| formula | space group | system | method | remark | result |
|---|---|---|---|---|---|
| Rh5Al | Cmmm | (010) surface, 11.4 Å film | BEEF-vdW | - | work function 5.07 eV |
| Co₈Au | I4/mmm, no. 139 | - | DFT (PBEsol) | without LO-TO splitting | top optical phonon 294 cm-1 |
| SrNiH6 | R-3m | (11-20) surface, 9.3 Å film | HSEsol+SOC | - | ionization energy 6.23 eV |
| Mn₄IrPt₃Sn₄ | P4̄3m, no. 215 | - | optB88-vdW | doubtful: it includes the strain energy of another functional's geometry | energy of formation -0.22 eV/atom |
| La8Si5As | I-4 | neutral Xe interstitial, 28-atom cell, from the pure elements | HSE06 hybrid DFT | doubtful: it includes the strain energy of another functional's geometry | defect formation energy 4.18 eV |
| Ga3NP2 | Imm2 | - | PBEsol+D3(BJ) | - | computed band gap 0.22 eV |
| Sc₄Ni₈Pt₈Zn₃Au | Fmm2, no. 42 | - | r2SCAN meta-GGA | - | density 12.26 g/cm³; mean distance to the nearest neighbour 2.547 Å; lattice constant a 9.556 Å; lattice constant b 10.61 Å; lattice constant c 13.91 Å; mean distance from Au to its 16 nearest neighbours 2.973 Å |
| Hf2ZnN | R-3m | (11-20) surface, 9.6 Å film | r2SCAN meta-GGA | - | work function 3.40 eV |
| ZnIn₆GeN₈ | Pm, no. 6 | Cd_In defect (site 6 of 6), 1 out of 12 | HSE06 hybrid DFT | doubtful: the moment doesn't fit the electron count, so bands are partly filled on this k-mesh | computed gap between filled and empty levels 0.000 eV; net spin moment of the cell 0.500 μB; largest spin moment on one atom 0.208 μB |
| (112̄0)-oriented MgPb₂SSe₂ surface | P3m1, no. 156 | film 8.2 angstroms in thickness | SCAN+rVV10 | - | ionization energy 5.18 eV |
| α-silver gallate | - | W_Ga defect, 1 out of 7 | optB88-vdW | doubtful: the moment doesn't fit the electron count, so bands are partly filled on this k-mesh | net spin moment of the cell 2.261 μB; largest spin moment on one atom 1.544 μB |
| (110)-oriented Ti₂Nb₃N₅ surface | I4/mmm, no. 139 | film 4.3 angstroms in thickness | DFT (PBEsol) | - | surface energy 1.39 J/m2 |
| Pt₃CuAl₆ | P3m1, no. 156 | neutral Bᵢ defect, 40-atom host supercell | HISS | - | density of states within about 0.4 eV of the Fermi level 0.142 states/eV per atom |
| Ba2PtPd | P21/m | (010) surface, 4.6 Å film | LAK | - | work function 2.03 eV |
| Sr₂Cu₂ScAlN₂ | Imma, no. 74 | - | BLYP | - | computed band gap 0.00 eV |
| Mn₂PtNi₆ | C2/m, no. 12 | - | r2SCAN meta-GGA | doubtful: it includes the strain energy of another functional's geometry | energy of formation -0.18 eV/atom |
| (010)-oriented ScNiGa₂ surface | Cmcm, no. 63 | film 18.9 angstroms in thickness | DFT (PBEsol) | - | density of states within about 0.2 eV of the Fermi level 0.498 states/eV per atom |
| Ga₂SiSe | I4̄2d, no. 122 | - | HSE06 hybrid DFT | - | lattice constant a 5.696 Å; lattice constant c 11.52 Å; density 4.381 g/cm³; mean distance to the nearest neighbour 2.436 Å; shortest distance between two atoms 2.393 Å |
| SnGe₂Si₂ | C2/m, no. 12 | - | HSE06 hybrid DFT | - | energy of formation 0.07 eV/atom |
| (110)-oriented MgTiIrGa surface | F4̄3m, no. 216 | film 15.3 angstroms in thickness | r2SCAN+D3(BJ)+SOC | doubtful: it includes the strain energy of another functional's geometry | surface energy 2.19 J/m2 |
| AsS₂ | C2, no. 5 | 2D sheet, number of layers: 2 | HSE06+D3 | doubtful: the cells may differ in a second way, such as a distortion that only some of them made, so their differences needn't come from the stated change | electron affinity 3.21 eV |
| Rh₃Zn | P6₃/mmc, no. 194 | neutral Hᵢ defect, 24-site supercell, μ_Rh at the Rh-rich limit | MACE-MPA-0 (machine-learned potential) | - | defect formation energy -0.12 eV |
| ε-indium monoselenide | - | Re incorporated on the Se sublattice (site 1 of 2), substitution level 1/16 | mTASK | - | net spin moment of the cell 3 μB; largest spin moment on one atom 3.165 μB |
| Cs₂Ge₃Te₅ | C2/m, no. 12 | - | r2SCAN meta-GGA | - | lattice constant a 17.77 Å; lattice constant b 4.368 Å; lattice constant c 11.36 Å; density 4.781 g/cm³; mean distance to the nearest neighbour 2.947 Å; β of the conventional cell 117.9 ° |